- clean TiN(100) surface, (cyclopentadienyl)tris(dimethylamido)zirconium adsorbed on a full inhibitor layer of butanethiol (bound by BuSH → C4H9S* + ½ H2; 5.6 per nm²), in-plane cell area 1.78 nm²: r²SCAN+rVV10 (remark: not checked against measurements; the reference layer relaxed to a lower form) energy of molecular adsorption, with negative values meaning bound -0.55 eV
- clean tungsten (110) surface, tris(tert-butoxy)(hydroxy)silane adsorbed on a full inhibitor layer of (dimethylamino)trimethylsilane (bound by SiMe3(NMe2) → SiC5H14N* + ½ H2; 2.0 per nm²), less one molecule per cell,, in-plane cell area 1.48 nm²: rev-vdW-DF2//r²SCAN+rVV10 (remark: not checked against measurements) energy of molecular adsorption, with negative values meaning bound -1.26 eV
- clean ruthenium (0001) surface, dicobalt hexacarbonyl tert-butylacetylene adsorbed on a full inhibitor layer of (dimethylamino)trimethylsilane (bound by SiMe3(NMe2) → SiC5H14N* + ½ H2; 1.9 per nm²), less one molecule per cell,, in-plane cell area 1.57 nm²: optB88-vdW//r²SCAN+rVV10 (remark: not checked against measurements) energy of molecular adsorption, with negative values meaning bound -6.22 eV